crystal	case	functional	remark	lower limit of log10 of the uptake rate on Cl-terminated SiGe over that on SiO2 (400 °C)	lower limit of log10 of the uptake rate on Cl-terminated SiGe over that on SiO2 (500 °C)	lower limit of log10 of the uptake rate on Cl-terminated SiGe over that on SiO2 (600 °C)	upper limit of log10 of the uptake rate on Cl-terminated SiGe over that on SiO2 (400 °C)	upper limit of log10 of the uptake rate on Cl-terminated SiGe over that on SiO2 (500 °C)	upper limit of log10 of the uptake rate on Cl-terminated SiGe over that on SiO2 (600 °C)
Si0.5Ge0.5(100)-(2×1) surface with one Cl per dimer atom versus an amorphous SiO2 surface with 4.1 OH per nm²	initial uptake of SiCl4 with no inhibitor, precursor pressure of 10 Pa	transition-state theory on rev-vdW-DF2//r2SCAN+rVV10 (no better than guessing on published processes)	this method missed its lab check on sticking probabilities; first steps on ideal surfaces, not a film's selectivity; one patch of a glass that a learned potential made; the limits are for a further step that takes 1 s or no time; the reference surface relaxed to a lower form; the slab has a lower form; this approach missed its lab check on selectivity	-17.9	-17.2	-16.6	-14.1	-12.1	-10.6